Calculations on ScNa₃Cl₆ (space group R3) with PBEsol+SOC yield a volume of 24.4 Å³ per atom.

With PBEsol+DMFT, we obtain for CoIrLu₂ (space group P4/mmm) a largest lasting moment of a d shell in the paramagnet of 0.488 μB, a largest instantaneous moment of a d shell of 1.504 μB and a mass enhancement of the quasiparticles of 1.842.